La6Mg5Ag (Cmmm) was studied in r2SCAN, where its absorption of a small sphere in water (400 to 700 nm) equals 22 μm²/μm³ and its absorption of a small sphere in water (700 to 1350 nm) equals 5.0 μm²/μm³.
TaNbP (Pnma) was studied in r2SCAN, where its absorption of a small sphere in water (400 to 700 nm) equals 13 μm²/μm³ and its absorption of a small sphere in water (700 to 1350 nm) equals 4.5 μm²/μm³.
VWRh2 (No. 123) was studied in r2SCAN, where its absorption of a small sphere in water (400 to 700 nm) equals 8.5 μm²/μm³ and its absorption of a small sphere in water (700 to 1350 nm) equals 4.2 μm²/μm³.
Mg2Pd3Sb2 (No. 160) was studied in r2SCAN, where its absorption of a small sphere in water (400 to 700 nm) equals 17 μm²/μm³ and its absorption of a small sphere in water (700 to 1350 nm) equals 13 μm²/μm³.
Within r2SCAN, PdGaSn3 (No. 12) is found to have an absorption of a small sphere in water (400 to 700 nm) of 8.6 μm²/μm³ and an absorption of a small sphere in water (700 to 1350 nm) of 2.5 μm²/μm³.
Sc4CoCu2Al (No. 166) was studied in r2SCAN, where its absorption of a small sphere in water (400 to 700 nm) equals 18 μm²/μm³ and its absorption of a small sphere in water (700 to 1350 nm) equals 8.4 μm²/μm³.
Within r2SCAN, NiIrSi2 (No. 26) is found to have an absorption of a small sphere in water (400 to 700 nm) of 10 μm²/μm³ and an absorption of a small sphere in water (700 to 1350 nm) of 4.7 μm²/μm³.
Sr2Pd6SiSb (No. 12) was studied in r2SCAN, where its absorption of a small sphere in water (400 to 700 nm) equals 20 μm²/μm³ and its absorption of a small sphere in water (700 to 1350 nm) equals 7.8 μm²/μm³.